First-principles data

Crystal & Symmetry & Method & Result \\
\hline
monoclinic Mg8Rh2Ga & C2/m & DFT (r2SCAN) & unscreened plasma energy of free electrons 4.02 eV; least unscreened plasma energy over polarisations 3.58 eV; lowest plasmon 12.92 eV; plasmonic quality −ε1/ε2 at 633 nm 0.41; sunlight absorbed by an opaque piece 33 %; daylight through a 10 nm film 19 % \\
tetragonal Ti2Rh3 & I4/mmm & DFT (r2SCAN) & unscreened plasma energy of free electrons 3.88 eV; least unscreened plasma energy over polarisations 3.75 eV; lowest plasmon 10.63 eV; sunlight absorbed by an opaque piece 44 %; daylight through a 10 nm film 19 %; width of hyperbolic range 0.00 eV \\